First-principles data

At the HSE06 on r2SCAN geometries level, an O atom (bonded to 3 Ga; 2.77 Å from the defect) at interstitial H (charge -1; as H on metal; nearest metals Ga at 1.5 Å, Ga at 2.1 Å, In at 2.8 Å, Ga at 2.8 Å and In at 2.9 Å) in amorphous In-Ga oxide (In:Ga = 1:2) (remark: such values missed their lab check; a learned potential made the glass; usually not the lowest form at this charge) shows a quadrupole coupling C_Q of ¹⁷O of 5.80 MHz.